formula; symmetry; theory; result
SnMgCa2Cl8; P2/m; r²SCAN+rVV10; "average atomic basin volume of calcium from Bader analysis 13.2 Å³; average atomic basin volume of magnesium from Bader analysis 5.7 Å³; average atomic basin volume of tin from Bader analysis 22.4 Å³; average atomic basin volume of chlorine from Bader analysis 32.6 Å³"
YH2Br; P-3m1; r²SCAN+rVV10; "average atomic basin volume of yttrium from Bader analysis 13.7 Å³; average atomic basin volume of hydrogen from Bader analysis 8.0 Å³; average atomic basin volume of bromine from Bader analysis 32.8 Å³"
Zn3Ca2Ge; Fmmm; DFT (r2SCAN); "average atomic basin volume of calcium from Bader analysis 14.1 Å³; average atomic basin volume of zinc from Bader analysis 22.6 Å³; average atomic basin volume of germanium from Bader analysis 29.6 Å³"
MoF5; C2/c; r²SCAN+U+rVV10; "average atomic basin volume of molybdenum from Bader analysis 9.0 Å³; average atomic basin volume of fluorine from Bader analysis 13.9 Å³"
elpasolite CrNaRb2F6; -; r²SCAN+U; "average atomic basin volume of rubidium from Bader analysis 23.2 Å³; average atomic basin volume of sodium from Bader analysis 7.8 Å³; average atomic basin volume of chromium from Bader analysis 7.4 Å³; average atomic basin volume of fluorine from Bader analysis 14.4 Å³"
Au2PdLa; Pmmn; DFT (r2SCAN); "average atomic basin volume of lanthanum from Bader analysis 19.3 Å³; average atomic basin volume of palladium from Bader analysis 19.8 Å³; average atomic basin volume of gold from Bader analysis 22.2 Å³"
RhMgB; P6222; DFT (r2SCAN); "average atomic basin volume of magnesium from Bader analysis 5.6 Å³; average atomic basin volume of rhodium from Bader analysis 21.9 Å³; average atomic basin volume of boron from Bader analysis 9.7 Å³"
CuAg6F8; C2/m; r²SCAN+U; "average atomic basin volume of silver from Bader analysis 17.9 Å³; average atomic basin volume of copper from Bader analysis 8.8 Å³; average atomic basin volume of fluorine from Bader analysis 12.1 Å³"
Y5Sb4As; I4/mmm; r²SCAN+rVV10; "average atomic basin volume of yttrium from Bader analysis 16.6 Å³; average atomic basin volume of antimony from Bader analysis 41.4 Å³; average atomic basin volume of arsenic from Bader analysis 37.1 Å³"
SrPdBN; P4/nmm; DFT (r2SCAN); "average atomic basin volume of strontium from Bader analysis 17.1 Å³; average atomic basin volume of palladium from Bader analysis 17.6 Å³; average atomic basin volume of boron from Bader analysis 5.8 Å³; average atomic basin volume of nitrogen from Bader analysis 18.7 Å³"
Zn6Nb6N; Fd-3m; DFT (r2SCAN); "average atomic basin volume of niobium from Bader analysis 16.1 Å³; average atomic basin volume of zinc from Bader analysis 13.8 Å³; average atomic basin volume of nitrogen from Bader analysis 10.2 Å³"
Ga7Ag12Mg2; P-3; DFT (r2SCAN); "average atomic basin volume of magnesium from Bader analysis 6.6 Å³; average atomic basin volume of silver from Bader analysis 18.7 Å³; average atomic basin volume of gallium from Bader analysis 17.5 Å³"
SnRbSe2S; P-1; r²SCAN+rVV10; "average atomic basin volume of rubidium from Bader analysis 29.2 Å³; average atomic basin volume of tin from Bader analysis 17.9 Å³; average atomic basin volume of selenium from Bader analysis 35.5 Å³; average atomic basin volume of sulfur from Bader analysis 32.2 Å³"
C4H12N2O13Sr2; P-1; r²SCAN+rVV10; "average atomic basin volume of strontium from Bader analysis 16.3 Å³; average atomic basin volume of carbon from Bader analysis 7.9 Å³; average atomic basin volume of oxygen from Bader analysis 16.5 Å³; average atomic basin volume of nitrogen from Bader analysis 6.0 Å³; average atomic basin volume of hydrogen from Bader analysis 4.5 Å³"
AuV3N; Imma; DFT (r2SCAN); "average atomic basin volume of vanadium from Bader analysis 10.5 Å³; average atomic basin volume of gold from Bader analysis 22.0 Å³; average atomic basin volume of nitrogen from Bader analysis 9.7 Å³"
Bi4Ti3Ca; Fmmm; DFT (r2SCAN); "average atomic basin volume of calcium from Bader analysis 15.4 Å³; average atomic basin volume of titanium from Bader analysis 13.4 Å³; average atomic basin volume of bismuth from Bader analysis 34.9 Å³"